First-principles data

an isolated system of one neutral carbon atom and one neutral tellurium atom (head-on approach along the lowest potential curve found, at the stated c.m. energy) was studied in scalar-relativistic CCSD(T) (remark: not checked against measurements), where its distance of closest approach (at 1 eV) equals 1.468 Å, its distance of closest approach (at 3 eV) equals 1.422 Å, its distance of closest approach (at 10 eV) equals 1.311 Å, its distance of closest approach (at 30 eV) equals 1.141 Å, its distance of closest approach (at 100 eV) equals 0.885 Å and its distance of closest approach (at 300 eV) equals 0.650 Å.
Within scalar-relativistic CCSD(T), an isolated system of one neutral neon atom and one neutral bismuth atom (head-on approach along the lowest potential curve found, at the stated c.m. energy) (remark: not checked against measurements) is found to have a distance of closest approach (at 300 eV) of 0.777 Å, a distance of closest approach (at 1000 eV) of 0.543 Å and a distance of closest approach (at 3000 eV) of 0.3711 Å.
an isolated system of one neutral indium atom and one neutral gold atom (head-on approach along the lowest potential curve found, at the stated c.m. energy) was studied in scalar-relativistic LDA (remark: not checked against measurements), where its distance of closest approach (at 1000 eV) equals 0.757 Å and its distance of closest approach (at 3000 eV) equals 0.557 Å.
an isolated system of one neutral yttrium atom and one neutral mercury atom (head-on approach along the lowest potential curve found, at the stated c.m. energy) was studied in scalar-relativistic ωB97M-V (remark: not checked against measurements), where its distance of closest approach (at 1000 eV) equals 0.728 Å and its distance of closest approach (at 3000 eV) equals 0.530 Å.
an isolated system of one neutral vanadium atom and one neutral rhenium atom (head-on approach along the lowest potential curve found, at the stated c.m. energy) was studied in scalar-relativistic ωB97M-V (remark: not checked against measurements; lacks spin-orbit coupling, which matters here), where its distance of closest approach (at 1 eV) equals 1.600 Å, its distance of closest approach (at 3 eV) equals 1.528 Å, its distance of closest approach (at 10 eV) equals 1.402 Å, its distance of closest approach (at 30 eV) equals 1.246 Å and its distance of closest approach (at 100 eV) equals 1.038 Å.
Within scalar-relativistic Hartree-Fock, an isolated pair of neutral B and Ge atoms (lowest electronic state found, head-on collision, by centre-of-mass energy) (remark: not checked against measurements) is found to have a distance of closest approach (at 1000 eV) of 0.3391 Å and a distance of closest approach (at 3000 eV) of 0.2055 Å.
Within scalar-relativistic r²SCAN, an isolated system of one neutral indium atom and one neutral tin atom (head-on approach along the lowest potential curve found, at the stated c.m. energy) (remark: not checked against measurements) is found to have a distance of closest approach (at 1 eV) of 2.106 Å, a distance of closest approach (at 3 eV) of 1.981 Å, a distance of closest approach (at 10 eV) of 1.757 Å, a distance of closest approach (at 30 eV) of 1.511 Å, a distance of closest approach (at 100 eV) of 1.235 Å and a distance of closest approach (at 300 eV) of 0.987 Å.
an isolated system of one neutral neon atom and one neutral strontium atom (head-on approach along the lowest potential curve found, at the stated c.m. energy) was studied in scalar-relativistic r²SCAN (remark: not checked against measurements), where its distance of closest approach (at 1000 eV) equals 0.461 Å and its distance of closest approach (at 3000 eV) equals 0.3009 Å.
Within scalar-relativistic MP2, an isolated system of one neutral scandium atom and one neutral cesium atom (head-on approach along the lowest potential curve found, at the stated c.m. energy) (remark: not checked against measurements) is found to have a distance of closest approach (at 1000 eV) of 0.614 Å and a distance of closest approach (at 3000 eV) of 0.427 Å.
Within scalar-relativistic r²SCAN, an isolated pair of neutral B and Mn atoms (lowest electronic state found, head-on collision, by centre-of-mass energy) (remark: not checked against measurements) is found to have a distance of closest approach (at 1000 eV) of 0.3113 Å and a distance of closest approach (at 3000 eV) of 0.1898 Å.
Within scalar-relativistic LDA, an isolated system of one neutral titanium atom and one neutral copper atom (head-on approach along the lowest potential curve found, at the stated c.m. energy) (remark: not checked against measurements) is found to have a distance of closest approach (at 1000 eV) of 0.515 Å and a distance of closest approach (at 3000 eV) of 0.3535 Å.
an isolated system of one neutral tellurium atom and one neutral cesium atom (head-on approach along the lowest potential curve found, at the stated c.m. energy) was studied in scalar-relativistic Hartree-Fock (remark: not checked against measurements), where its distance of closest approach (at 1 eV) equals 2.546 Å, its distance of closest approach (at 3 eV) equals 2.360 Å, its distance of closest approach (at 10 eV) equals 2.048 Å, its distance of closest approach (at 30 eV) equals 1.707 Å, its distance of closest approach (at 100 eV) equals 1.343 Å and its distance of closest approach (at 300 eV) equals 1.037 Å.
an isolated system of one neutral argon atom and one neutral tungsten atom (head-on approach along the lowest potential curve found, at the stated c.m. energy) was studied in scalar-relativistic PBE0 (remark: not checked against measurements), where its distance of closest approach (at 300 eV) equals 0.836 Å, its distance of closest approach (at 1000 eV) equals 0.598 Å and its distance of closest approach (at 3000 eV) equals 0.4239 Å.
Within scalar-relativistic PBE0, an isolated system of one neutral calcium atom and one neutral iridium atom (head-on approach along the lowest potential curve found, at the stated c.m. energy) (remark: not checked against measurements; lacks spin-orbit coupling, which matters here) is found to have a distance of closest approach (at 1 eV) of 1.712 Å, a distance of closest approach (at 3 eV) of 1.633 Å, a distance of closest approach (at 10 eV) of 1.485 Å, a distance of closest approach (at 30 eV) of 1.303 Å and a distance of closest approach (at 100 eV) of 1.066 Å.
an isolated pair of neutral Cs and Lu atoms (lowest electronic state found, head-on collision, by centre-of-mass energy) was studied in scalar-relativistic CCSD(T) (remark: not checked against measurements), where its distance of closest approach (at 1 eV) equals 2.664 Å, its distance of closest approach (at 10 eV) equals 1.970 Å, its distance of closest approach (at 30 eV) equals 1.632 Å, its distance of closest approach (at 100 eV) equals 1.288 Å, its distance of closest approach (at 300 eV) equals 1.005 Å and its distance of closest approach (at 1000 eV) equals 0.746 Å.
an isolated pair of neutral As and Os atoms (lowest electronic state found, head-on collision, by centre-of-mass energy) was studied in scalar-relativistic LDA (remark: not checked against measurements; lacks spin-orbit coupling, which matters here), where its distance of closest approach (at 1 eV) equals 1.676 Å, its distance of closest approach (at 3 eV) equals 1.635 Å, its distance of closest approach (at 10 eV) equals 1.530 Å, its distance of closest approach (at 30 eV) equals 1.368 Å, its distance of closest approach (at 100 eV) equals 1.131 Å and its distance of closest approach (at 300 eV) equals 0.903 Å.